Crystal, Space group, Functional, Result
NaGaTeO5, No. 15, r2SCAN shifted to the HSE06 gap, zero-frequency electronic refractive index 1.79; electronic part of the relative permittivity (ε_el) 3.21; refractive index at 589 nm 1.82; long-wavelength Δn 0.015; 589 nm birefringence 0.012; reciprocal dispersive power 36
ZrPd4Al3, R-3m, DFT (r2SCAN), unscreened free-carrier plasma energy ħω_p 5.28 eV; minimum Drude plasma frequency over polarization directions 5.05 eV; lowest plasmon frequency 15.50 eV; plasmonic quality factor −ε_1/ε_2 at 633 nm 0.43; solar absorptivity of the opaque material 36 %; visible light transmittance of a 10 nm film 39 %
Ag2HgSnTe3S, No. 8, hybrid DFT (HSE06), calculated smallest valence-to-conduction band separation at the same k-point 0.56 eV; calculated E_gap with SO coupling 0.40 eV; calculated minimum direct band gap with spin-orbit coupling 0.42 eV
Tl2AuF8, No. 12, DFT (r2SCAN), mean atoms-in-molecules (AIM) basin volume for Tl 14.2 Å³; mean atoms-in-molecules (AIM) basin volume for Au 22.5 Å³; mean atoms-in-molecules (AIM) basin volume for F 13.2 Å³
Rb2LiUSe4, P2/m, r2SCAN+rVV10, atomic volume 29.2 Å3/atom
Rb3Bi2InS6, C2/m, r2SCAN+rVV10, hole effective mass along the b axis 0.93 m_0; effective hole mass along a direction 2° from the a axis 0.99 m_0; valence-band hole effective mass at an angle of 2° to the reciprocal axis c* 13 m_0
Sr5InS6, C2/m, r2SCAN+rVV10, electron occupation of the 5s subshell per indium atom 1.4; occupied In 5s band center relative to the valence band maximum -4.16 eV; electron occupation of the 5p subshell per indium atom 1.3; electron occupation of the 3p subshell per sulfur atom 5.3; occupied S 3p band center relative to the valence band maximum -2.81 eV
Ba2SrMg, P4mm, DFT (r2SCAN), CIELAB lightness 78; a* value 4; b* coordinate in CIELAB colour space 5; metric chroma C*_ab 7